[RPBE//r²SCAN+rVV10] Ge(100)-(2×1), with one H on each dimer atom, etch step (*Ge)GeH3 + *Ge-H → *Ge + *Ge + GeH4(g) (GeH4 leaving, with a neighbour's H; once the site has reacted with 2 H2), 1.28 nm² cell (remark: r2SCAN+rVV10 missed its lab check on barriers; may include the relief of strain in an etched pit): Ea,rev (from adsorbed products) = 0.67 eV